According to ωB97X-D3(BJ), gaseous SbMe2(NHtBu)⁻ (doublet, anion of: (tert-butylamido)dimethylantimony) (remark: the ion is at best metastable) has a zero point energy (ZPE) of 5.653 eV. According to ωB97X-D3(BJ), gaseous Mo(vtms)(CO)5 (name: pentacarbonyl(vinyltrimethylsilane)molybdenum) has a zero point energy (ZPE) of 5.418 eV.